Simulation summary

Cu(Me-amd) adsorbed on Al-terminated θ-CuAl2(001) precovered with 21.9 Cu per nm², 1.46 nm² cell, Me-amd: N,N'-dimethylacetamidinate by RPBE//rev-vdW-DF2 (remark: the same calculation in rev-vdW-DF2 missed its lab check on clean surfaces; the surface itself rearranges; the layer rearranges into a lower form than its reference; an adsorbed state may be short-lived; the layer has a lower arrangement that the search missed; the layer is metastable) -> adsorbate binding energy (negative = attractive) -3.04 eV
atomistic model 2 of the all-amorphous SiO2-on-InGaZnO4 stack, Si atom (bonded to 1 F at 1.58 Å and 3 O at 1.62 to 1.64 Å; bonded to the added F; 0.9 Å into the amorphous SiO2 from the interface) at an O vacancy with added 2 F (charge 0; at the interface) in a stack by PBEsol ΔSCF on HSE06 geometries (remark: atoms' shifts narrowly missed their lab check; one small model of the interface; the frozen core made Si's shifts 12% too large in test molecules) -> defect-induced shift in the Si 2p binding energy of the same atom 0.55 eV, contribution of initial-state effects to the silicon 2p XPS shift compared with the same atom without the defect 0.31 eV, Si 2p ΔBE, final-state part (with defect minus without, same atom) 0.24 eV
Ge(111) saturated with one H on every outermost Ge atom, reaction Ge-H* + AlMe3 → Ge-AlMe2* + CH4 (ligand exchange on a hydrogen-ended surface), surface supercell of 1.25 nm² by transition-state theory on RPBE//r2SCAN+rVV10 (remark: not checked against measurements) -> log₁₀ of the rate of crossing the barrier from the gas, per free site, in s⁻¹, at p = 1 Torr and T = 100 °C -15.7, log₁₀ of the rate of crossing the barrier from the gas, per free site, in s⁻¹, at p = 1 Torr and T = 200 °C -12.4, log₁₀ of the rate of crossing the barrier from the gas, per free site, in s⁻¹, at p = 1 Torr and T = 300 °C -10.2, log₁₀ of the rate of crossing the barrier from the gas, per free site, in s⁻¹, at p = 1 Torr and T = 400 °C -8.7
CaF2 (Fm-3m), interstitial O, in the lowest form on its migration path by r2SCAN (remark: a rival form or path lies close; not checked against measurements) -> lowest principal value of the force dipole tensor at defect charge q = 0 (positive when it dilates the crystal) 3.1 eV, second-largest principal component of the elastic dipole tensor for charge state 0 (positive if the defect expands the lattice) 5.8 eV, maximum eigenvalue of the elastic dipole tensor Pij for q = 0 (positive = expansive) 5.8 eV
Ta2Si (I4/mcm), unsupported 0.78-nm-thick nanosheet with (101) faces, made, 12-atomic-layer slab, Ta-terminated on both sides, unrelaxed spacing of 0.34 Å to the subsurface Si layer by PBEsol + non-self-consistent spin-orbit coupling on rescaled r2SCAN geometries -> N(EF) 0.731 states/(eV atom)
HfN (Fm-3m), stretched along [111], otherwise unconstrained by r2SCAN -> Young's modulus E in the linear elastic regime 347 GPa
hexagonal BN, boron-magnesium pair (BN–MgB), at the measured lattice, charge 0, spin 1/2, about C1 symmetry, nucleus: B with 2 N at 1.42 to 1.47 Å and 1 B at 1.61 Å, 1.61 Å from the atom with the most spin, mean of 2 alike by HSE06 (remark: in a test radical the isotropic part was over 25% off the all-electron value) -> smallest-magnitude ¹¹B A-tensor principal component -15.7 MHz, intermediate-magnitude principal value of the ¹¹B hyperfine tensor -24.7 MHz, ¹¹B principal hyperfine component Azz (largest in magnitude) -27.1 MHz, part of the ¹¹B hyperfine constant a_iso due to core-electron spin polarization -2.14 MHz
CH3 adsorbed on Ru(0001) precovered with 1.3 cod per nm², 1.59 nm² cell, cod: 1,5-cyclooctadiene by optB88-vdW//rev-vdW-DF2 (remark: the same calculation in rev-vdW-DF2 missed its lab check on clean surfaces) -> adsorbate binding energy (negative = attractive) -2.02 eV
ZrSi2 (Cmcm), antimony diffusion via vacancies, substitutional on the Si site, bound to V_Si, lattice parameters c < a < b by optB86b-vdW on r2SCAN geometries (remark: the same calculation in r2SCAN missed its lab check) -> activation energy for diffusion with a frozen-in vacancy concentration 0.67 eV
amorphous In-Ga-O with In:Ga = 1:2, H atom (of a hydroxyl; nearest O at 0.982 and 2.06 Å; its O has Ga at 1.94 Å (which has 4 O), Ga at 2.04 Å (6 O), In at 2.46 Å (3 O)) at interstitial H (charge -1; as a hydroxyl; nearest metals Ga at 2.5 Å, Ga at 2.6 Å, In at 2.9 Å, In at 3.1 Å and Ga at 3.3 Å) by r2SCAN (remark: such values missed their lab check, which had only other elements; a learned potential made the glass; it may ionize in a larger cell; metals trap two of the electrons, and in HSE06 such forms are almost never as stable as charge +1) -> ²H C_Q 0.249 MHz, asymmetry ηQ of the quadrupole coupling tensor 0.02
wet-etch step in which aqueous OH⁻ breaks the Si-Ge bond of the SiGe cluster model SiH2(GeH3)-GeH3, with 6 extra explicit water molecules and 1 M etchant, via an associative route by PBE0-D3(BJ)/SMD//B3LYP-D4 (remark: this method missed its lab check) -> product-complex free energy at 25 °C, referenced to the free reactants -42.6 kJ/mol
amorphous indium lanthanum oxide (In:La = 5:1 in atomic ratio) with interstitial hydrogen by DD-PBE0 (remark: a learned potential made the glass; not checked against measurements; some of its traps are shallow in r2SCAN, and may ionise in a larger cell) -> inter-site SD of the energy change on going from the hydride to a hydroxyl beside two trapped electrons at net charge -1 0.29 eV
Al3Hf (I4/mmm), free-standing 0.45 nm thick (101) film, D022 structure, 5 atomic layers, both faces Al-terminated and cut 0.90 Å above the next Al layer, 300 K, current along [1-1-1] by PBEsol + non-self-consistent spin-orbit coupling on rescaled r2SCAN geometries (remark: not checked against measurements) -> ballistic conductance divided by width (Gb/W) 4.24 G₀/nm, specific ballistic conductance Gb/A 0.734 ×10¹⁵ S/m², ratio of ballistic conductance per cross-sectional area to that of the bulk 1.53, conductivity ratio σ/σ_bulk assuming equal, constant relaxation times 1.27
solid Fe(C14H15)(C5Me5) (C14H15 has SMILES Cc1c2c(c(C)[c-]3cccc13)CCC2), molecular solid, P-1, 2 f.u. per primitive cell by rev-vdW-DF2 (remark: this method missed its lab check on differences between like compounds; probably too high, as the crystal has no thermal expansion or disorder) -> subl. entropy (298 K, 1 bar) 240 J/(mol K)
O vacancy occupied by a single H atom in amorphous In-Si-Zn-O (In:Si:Zn = 3:1:2), q = 0, H–Si = 1.49 Å, H–In = 2.02 Å, nearest O at 2.42 Å from H by r2SCAN (remark: a learned potential made the glass) -> q_Bader(H) -0.71 e
aqueous conversion of [Mn(NO3)2(H2O)4] (pentagonal bipyramidal, sextet, ligand bound by 3 O) to [Mn(NO3)2(H2O)3] (octahedral, sextet, ligand bound by 3 O), balanced by liquid water; ligand, in any protonation state: nitrate by ωB97M-V/SMD//B3LYP-D4 with 12 explicit outer waters and a learned potential's vibrations (remark: not checked against measurements; unsure by about 10 kJ/mol) -> standard ΔG at 25 °C 11.0 kJ/mol
dangling bond on an O atom bonded to two Al, near the interface between amorphous Al2O3 and 1L MoS2, 1.2 Å into the amorphous Al2O3 from interface 1, total charge 0, reaction: O-H → bare O + H on a nearby anion by HISS (remark: one path at one site in one model; the end is hardly a minimum; not checked against measurements) -> backward barrier 0.05 eV, ΔE_rxn 0.12 eV
clean c-TaN(100) with a distorted structure, surface Ta atom (bonded to 5 N, and to Se of the adsorbate; 0.6 Å below the adsorbate-free surface's top heavy atom) beside reacted H2Se (split into HSe (on Ta) and H (on N)), adsorbate coverage of 0.65 per nm² by RPBE ΔSCF on r2SCAN+rVV10 geometries (remark: its lab check passed, but had no case like this; the thin slab distorts; the surface is metastable, as it has a lower form; the slab is probably too thin, so it may be 0.4 eV off; its calibration, in a metal, may not carry over; other products may be lower) -> BE(Ta 4f7/2) relative to the Fermi edge with single-line experimental calibration 23.67 eV
wurtzite CdSe (P63mc) with an Br-for-Se substitution level of 1.39%, 2.4×10²⁰ per cm³, periodic doping with neutral atoms, cell held at the pristine r2SCAN+rVV10 size and shape by r2SCAN (remark: the same calculation in HSE06 missed its lab check) -> change in optical m* on switching on spin-orbit coupling for the pristine host in the rigid-band approximation (RBA) at the same n-type carrier density 0.0 %
Ir in place of one Si atom 3.2 Å below the Si-terminated Mo3Si(110) surface by RPBE on rescaled rev-vdW-DF2 geometries (remark: the same calculation in rev-vdW-DF2 missed its lab check on pure metals) -> substitution energy of Ir for Si relative to bulk Ir and bulk Si 0.98 eV
a Ga dangling bond (backed by three N) near the interface of SiO2 on the polar faces of Al0.25Ga0.75N, 0.6 Å into the Al0.25Ga0.75N from interface 1, the metal face, (0001), of Al0.25Ga0.75N against SiO2, total charge 0, reaction: among the atoms of Ga• + NH3, a step that breaks N-H and forms Ga-H by r2SCAN+rVV10 + transition-state theory with a kT/h prefactor (remark: one path at one site in one model; a more direct path may be much lower; not checked against measurements) -> log10 of the forward rate constant (s⁻¹) from the ZPE-corrected barrier at 125 °C -1.5, log10 of the forward rate constant (s⁻¹) from the ZPE-corrected barrier at 400 °C 4.6
In-Ga-Zn oxide (amorphous, 2:3:1 metal atomic ratio), Zn atom (bonded to 5 O at 2.01 to 2.19 Å), defect-free, melt-quenched sample 3 by LAK on r2SCAN geometries (remark: such values missed their lab check; a learned potential made the glass) -> ⁶⁷Zn NMR quadrupolar coupling parameter C_Q -9.6 MHz
amorphous HfO2 with 6.7 OH per nm², reaction O-H* + O-HfCl3* → (O)2HfCl2* + HCl (later ligand exchange; following O-H* + HfCl4 → O-HfCl3* + HCl; the grafted Hf is bonded to one O and one OH of the surface), 1.19 nm² cell by ωB97M-V//r2SCAN+rVV10 (remark: not checked against measurements; may be largely strain; one patch of a glass that a learned potential made) -> E_rxn to fully separated products 1.19 eV, ΔE_rxn (adsorbed products, before desorption) 0.80 eV, desorption energy of the volatile product 0.39 eV
In-Ga-Zn oxide (amorphous, 1:3:2 metal atomic ratio), O atom (bonded to 1 In, 1 Ga and 1 Zn; 3.47 Å from the defect) at an O vacancy with one H 2.5 Å away (charge -1; as H on metal; the missing O was bonded to 2 In, 1 Ga and 1 Zn; the metals nearest to the vacant site are In at 1.8 Å, In at 1.9 Å, Ga at 2.3 Å, Zn at 2.5 Å and Zn at 3.7 Å) by HSE06 on r2SCAN geometries (remark: such values missed their lab check; a learned potential made the glass; metals trap two of the electrons, and in HSE06 such forms are almost never as stable as charge +1) -> ¹⁷O C_Q 5.08 MHz
amorphous In-Zn-O with In:Zn = 1:5, O atom (of a hydroxyl; neighbours Zn at 2.07 Å (which has 4 O), Zn at 2.10 Å (4 O), In at 2.20 Å (5 O); H at 0.982 Å; 0.98 Å from the defect) at interstitial H (charge -1; as a hydroxyl; nearest metals Zn at 2.3 Å, Zn at 2.3 Å, Zn at 2.6 Å, In at 2.6 Å and In at 2.6 Å) by r2SCAN (remark: not checked against measurements; a learned potential made the glass; metals trap two of the electrons, and in HSE06 such forms are almost never as stable as charge +1; without the cell's charged background, about 0.2 eV higher per unit of positive charge; with the core hole its sign may differ) -> initial-state oxygen 1s core-electron binding energy minus its mean value in the film without defects 1.24 eV, O 1s binding energy shift in the initial-state approximation, relative to the same atom without the defect 1.41 eV
atomic H adsorbed on Rh(211) precovered with 2.2 (EtCp) per nm², 1.78 nm² cell by rev-vdW-DF2 (remark: the search may have missed a lower arrangement of the layer) -> d(H_ads–Rh_surf), shortest 1.75 Å
reaction Ni(Me-amd)2(g) + 15 O3(g) → Ni(s) + 4 CO2(g) + 4 HCN(g) + 15 O2(g) + 7 H2O(g), Me-amd: N,N'-dimethylacetamidinate by r2SCAN+rVV10//rev-vdW-DF2 (remark: this method missed its lab check, putting depositions too far uphill) -> ΔE_elec of reaction -52.39 eV, ΔrG at 200 °C, pi = 1 bar for every gas -62.41 eV, ΔrG at 300 °C, pi = 1 bar for every gas -64.46 eV, ΔrG at 400 °C, pi = 1 bar for every gas -66.47 eV
F on O's site in amorphous InGaZnO4, at an O site originally bonded to Ga at 1.86 Å, Ga at 1.90 Å, Zn at 2.06 Å, In at 2.29 Å by HSE06 (remark: a learned potential made the glass; not checked against measurements; one site in one model) -> Fermi level, counted upwards from the conduction band minimum, at which the ion takes two electrons and parts into a neutral O vacancy and a distant ion (charge +1) 0.50 eV
CH3NH* → CH3N* + H* on the Mo/Si-terminated (110) surface of tetragonal MoSi2 by RPBE//rev-vdW-DF2 -> energy barrier for the surface reaction from the adsorbed initial state 1.12 eV
clean TiN(100), Mo atom (bonded to O and 4 Cl, and to N of the surface) of intact adsorbed MoOCl4, adsorbate coverage of 0.86 per nm² by r2SCAN+rVV10 (remark: partly dissociated, with a bond stretched by over 18%; may be in another magnetic state) -> length of the Mo–O bond 2.00 Å, shortest Mo-Cl bond distance 2.33 Å, longest Mo-Cl bond distance 2.50 Å, distance from adsorbate Mo to the bonded surface N atom 2.21 Å, vertical offset Δz from the highest non-H atom of the pre-adsorption surface 2.2 Å
MoO2Cl2* → MoO2Cl* + Cl* on Mo(321) already carrying 7.2 × 10¹⁴ CH3/cm², A = 1.11 nm² by harmonic transition-state theory on rev-vdW-DF2 (remark: this method missed its lab check on clean surfaces' barriers; the layer rearranges into a higher form than its reference, and a lower one may exist; the barrier may be too high, as the path starts above the reactants' lowest state; the search may have missed a lower arrangement of the layer; no saddle was found on the path; may be too fast, as any rise to the separated fragments isn't counted) -> log10 of the forward rate constant in s⁻¹ at 200 °C 8.3, log10 of the forward rate constant in s⁻¹ at 300 °C 9.3, log10 of the forward rate constant in s⁻¹ at 400 °C 10.0
gas-phase silylation reaction Sn(N(CH3)2)4 + SiH4 → Sn(N(CH3)2)3(SiH3) + HN(CH3)2 by r2SCAN-D4//ωB97X-D3(BJ) (remark: not checked against measurements) -> Δ‡H at 298 K (singlet PES, referenced to separated reactants) 96.3 kJ/mol